Computed values

According to DFT-PBEsol, zinc-blende aluminum arsenide has a mean electronic relative permittivity of 9.516, a long-wavelength refractive index (mean over directions) of 3.085 and a birefringence (extraordinary less ordinary index) of 0.000. Experiment gives AlAs (F-43m) an electronic permittivity of 8.16 (zincblende) and a refractive index of 3 (zincblende, at 900 nm, approximate).
At the DFT-PBEsol level, Cs4Au2PAs in Amm2 (remark: doubtful) shows a mean electronic relative permittivity of 7.544 and a long-wavelength refractive index (mean over directions) of 2.747.
At the GAM level, B1 thallium chloride shows a mean electronic relative permittivity of 3.775, a long-wavelength refractive index (mean over directions) of 1.943 and a birefringence (extraordinary less ordinary index) of 0.000. In the lab, TlCl (Pm-3m) shows an electronic permittivity of 5.1 (square of refractive index). In the lab, TlCl (cubic, Pm-3m) shows a refractive index of 2.247 (at 589 nm).
According to DFT-PBEsol, Ba3OS2 in P-3m1 (P3m1 chemical order, 17% hetero-pairs) has a mean electronic relative permittivity of 4.983 and a long-wavelength refractive index (mean over directions) of 2.232.
According to DFT-PBEsol, CsBH2F2 in P1 has a mean electronic relative permittivity of 2.116 and a long-wavelength refractive index (mean over directions) of 1.455.
According to DFT-PBEsol, NaBeAs in P63/mmc (+2% (10-10) biaxial strain, out-of-plane dimension fixed) (remark: doubtful) has a mean electronic relative permittivity of 8.331 and a long-wavelength refractive index (mean over directions) of 2.886.
According to DFT-PBEsol, CdTaNO2 in P4mm (remark: doubtful) has a mean electronic relative permittivity of 8.583 and a long-wavelength refractive index (mean over directions) of 2.930.
At the DFT-PBEsol level, cadmium sulfide in P63mc (remark: doubtful) shows a mean electronic relative permittivity of 6.443 and a long-wavelength refractive index (mean over directions) of 2.538. When CdS (phase not stated) is measured, the refractive index is 2.5 (average index, visible). When CdS (wurtzite, P63mc) is measured, the electronic permittivity is 5.2 (averaged).
At the DFT-PBEsol level, SnGeO3 in Cmcm (remark: doubtful) shows a mean electronic relative permittivity of 8.395 and a long-wavelength refractive index (mean over directions) of 2.897.
At the DFT-PBEsol level, CuAu-type InGaP2 (ε_biax = +2.4% in the (001) plane) (remark: doubtful) shows a mean electronic relative permittivity of 11.90 and a long-wavelength refractive index (mean over directions) of 3.450.
According to DFT-PBEsol, PbCd2SSe2 in Imm2 (remark: doubtful) has a mean electronic relative permittivity of 7.529 and a long-wavelength refractive index (mean over directions) of 2.744.
At the EV93 level, silver dithionate in P21/m shows a mean electronic relative permittivity of 5.317 and a long-wavelength refractive index (mean over directions) of 2.306.
At the DFT-PBEsol level, Mg2Zn2Se3Te in P3m1 (remark: doubtful) shows a mean electronic relative permittivity of 6.425 and a long-wavelength refractive index (mean over directions) of 2.535.
At the GAM level, C7H10Se5 in P1 shows a mean electronic relative permittivity of 4.101 and a long-wavelength refractive index (mean over directions) of 2.025.
At the DFT-PBEsol level, AuGaSTe in Cc shows a mean electronic relative permittivity of 10.67 and a long-wavelength refractive index (mean over directions) of 3.266.
According to DFT-r2SCAN, Mg2CdZnO4 in P3m1 (remark: doubtful) has a mean electronic relative permittivity of 3.771 and a long-wavelength refractive index (mean over directions) of 1.942.
At the DFT-PBEsol level, Zn2PtO4 in Cmmm (remark: doubtful) shows a mean electronic relative permittivity of 5.436 and a long-wavelength refractive index (mean over directions) of 2.332.
At the DFT-PBEsol level, RbPbBi in P63mc (remark: doubtful) shows a mean electronic relative permittivity of 18.48 and a long-wavelength refractive index (mean over directions) of 4.299.
At the DFT-PBEsol level, Ca4PbBi2O2 in Pmm2 (remark: doubtful) shows a mean electronic relative permittivity of 15.52 and a long-wavelength refractive index (mean over directions) of 3.940.
At the r2SCAN+D3(BJ)-ATM level, NaH6PO6 in P212121 shows a mean electronic relative permittivity of 2.163 and a long-wavelength refractive index (mean over directions) of 1.471. When it is measured, the refractive index is 1.4629 (single value).
According to EV93, NiPbCl6 in R-3 (remark: doubtful) has a mean electronic relative permittivity of 9.069 and a long-wavelength refractive index (mean over directions) of 3.011.
At the DFT-PBEsol level, NaMgSb in P4/nmm (uniaxial [110] strain of -1%) (remark: doubtful) shows a mean electronic relative permittivity of 9.444 and a long-wavelength refractive index (mean over directions) of 3.073.
At the HLE16 level, BaSeI in Immm shows a mean electronic relative permittivity of 3.262 and a long-wavelength refractive index (mean over directions) of 1.806.
At the DFT-PBEsol level, InAl2As3 in Imm2 (remark: doubtful) shows a mean electronic relative permittivity of 10.94 and a long-wavelength refractive index (mean over directions) of 3.308.